According to HSE06+D3(BJ), hexagonal GaS (P6_3/mmc) (optimized from the NiAs prototype) (remark: doubtful: it includes the strain energy of another functional's geometry) has a formation energy from the elements of -0.48 eV atom⁻¹. Experiment gives GaS (hexagonal, P63/mmc) a formation enthalpy of -209.2 kJ/mol (298 K).
According to GGA-PBEsol, orthorhombic Ti3MoC3N (Amm2) has a formation energy from the elements of -0.98 eV atom⁻¹.
At the PET-MAD-S 1.6 (machine-learned potential) level, orthorhombic GaHBr (Immm) shows a formation energy from the elements of -0.36 eV atom⁻¹.
According to GGA-PBEsol, orthorhombic CdSn2O5 (Cmcm) has a formation energy from the elements of -1.52 eV atom⁻¹.
At the optB86b-vdW level, YAgAl (P-6m2) shows a formation energy from the elements of -0.46 eV atom⁻¹.
According to PET-MAD-S 1.6 (machine-learned potential), monoclinic Fr2PI3Br2 (Cm) has a formation energy from the elements of -1.17 eV atom⁻¹.
At the r²SCAN level, TaAgGa (P4/nmm) shows a formation energy from the elements of 0.01 eV atom⁻¹.
At the WC level, hexagonal TiNbAl (P6_3/mmc) shows a formation energy from the elements of -0.33 eV atom⁻¹.
According to TM, monoclinic La4Ge2Br3Cl (Cm) (remark: doubtful: it includes the strain energy of another functional's geometry) has a formation energy from the elements of -1.69 eV atom⁻¹.
According to AM05, rhombohedral KIBr2 (R-3m) has a formation energy from the elements of -1.22 eV atom⁻¹.
According to r²SCAN+rVV10, rhombohedral In2Ga2Al3P7 (R3m) (remark: doubtful: it includes the strain energy of another functional's geometry) has a formation energy from the elements of -0.53 eV atom⁻¹.
At the LDA level, orthorhombic Ti2IrSi2 (Immm) shows a formation energy from the elements of -0.88 eV atom⁻¹.